Calculations on ordered CsCuS0.5Se0.5 (#38) with r2SCAN yield an enthalpy of formation of -0.9 eV/atom. Calculations on the (11-20) surface of YTlSSe (P63mc) (8.0 Å film) with HISS (remark: doubtful: it includes the strain energy of another functional's geometry) yield a surface energy per unit area of 0.6 J/m^2. With PET-OMAD-S (machine-learned potential), we obtain for ordered ScZr1.5Ti0.5NbC4 (#12) a B_0 of 223 GPa. With r2SCAN, we obtain for germanium-site lithium (Li_{Ge}) (site 1 of 2) in GeS2 (#43) (1 of 12 replaced) a computed maximum gap around the Fermi energy of 1.789 eV and a computed energy gap between occupied and unoccupied states of 0.000 eV. As measured, undoped GeS2 (phase not stated) has a band gap of 3.4 eV. Calculations on copper-site cobalt (Co_{Cu}) (9-fold site) in SrNi4Cu8 intermetallic (#139) (3.12% Co-doped) with PBEsol (remark: doubtful) yield a total spin magnetic moment of the cell of 1.952 μ_B. Calculations on silver-site magnesium (Mg_{Ag}) in AgHg2BSe4 (#82) (1 of 4 replaced) with HSE06 yield a computed maximum gap around the Fermi energy of 0.541 eV and a computed energy gap between occupied and unoccupied states of 0.000 eV. Calculations on a neutral tellurium antisite on the sulfur site (Te_{S}) in La8AsTe4S3 (#166) (32-atom supercell, referenced to the pure elements) with PET-OMAD-S (machine-learned potential) yield an energy of formation of 1.5 eV. Calculations on a nanosheet of ZrVSnSe6 (zirconium vanadium tin selenide) (#8) (2-layer) with r2SCAN+D3(BJ) yield a mean density of states in a window of roughly ±0.2 eV centred on E_F of 0.305 states/eV per atom and a highest spin moment of any atom of 1.454 μ_B. With HSE03, we obtain for PdNi2Al3 intermetallic (#123) a computed energy band gap of 0.0 eV. With PBEsol, we obtain for KRb2MoSe4 (I-42m) a total magnetic moment per atom of 0.1 μB/atom. With HSEsol, we obtain for the (101) surface of ordered TiIn0.8Al0.2 (#123) (5.8-Å-thick slab) a computed energy band gap of 0.0 eV. With r2SCAN+D3(BJ)-ATM, we obtain for L12-ordered Au3Cu a mean density of states in a window of roughly ±0.4 eV centred on E_F of 0.260 states/eV per atom. With GW (G₀W₀@r2SCAN), we obtain for a nanosheet of ordered ScOCl0.5Br0.5 (#25) (2-layer) a computed energy band gap of 6.7 eV. Calculations on a neutral interstitial helium atom (He_{i}) in ScCu2O4 (scandium copper oxide) (#88) (28-atom simulation cell) with PBEsol yield a mean density of states in a window of roughly ±0.4 eV centred on E_F of 0.387 states/eV per atom, a degree of spin polarisation around E_F of 26.08 %, a total spin magnetic moment of the cell of 3.357 μ_B and a highest spin moment of any atom of 0.332 μ_B. With TASK, we obtain for a neutral gold antisite on the selenium site (Au_{Se}) in AuGaSe2 (gold gallium selenide) (#84) (32-atom simulation cell) a computed maximum gap around the Fermi energy of 1.750 eV and a computed energy gap between occupied and unoccupied states of 0.419 eV. With PBEsol, we obtain for Tl2SnTe5 (thallium tin telluride) (#69) a lattice parameter c of 15.03 Å. With PBEsol+DMFT, we obtain for the (010) surface of Fe5Ni6Cu intermetallic (#65) (5.3-Å-thick slab) a computed energy band gap of 0.0 eV. Calculations on zinc-site bismuth (Bi_{Zn}) in Zn2SiO4-II (1 of 8 replaced) with r2SCAN+rVV10 yield a substitutional energy of 3.9 eV. Calculations on the (001) surface of WPt2 intermetallic (#63) (9.0-Å-thick slab) with HSE06 yield an electron work function of 5.5 eV. Calculations on the (101) surface of W3B2 (tungsten boride) (#127) (7.0-Å-thick slab) with PBEsol yield an electron work function of 4.4 eV. With PET-MAD-S 1.6+D3(BJ) (machine-learned potential), we obtain for arsenic-site selenium (Se_{As}) (site 1 of 3) in ordered In0.625Al0.375P0.625As0.375 (#156) (1 of 9 replaced) a substitutional energy of -0.6 eV. With PBEsol, we obtain for the (100) surface of Ba4SbTe2Br (I4/mmm) (6.9 Å film) a surface energy per unit area of 0.3 J/m^2. With r2SCAN, we obtain for iron-site aluminum (Al_{Fe}) in Fe2O3 (iron oxide) (#167) (1 of 16 replaced) (remark: doubtful: the cells may be in different spin or electronic states, so their differences needn't come from the stated change) a substitutional energy of -7.9 eV. With PBEsol, we obtain for the (110) surface of ordered W0.5Mo0.5Pt2 (#123) (5.8-Å-thick slab) an electron work function of 5.2 eV.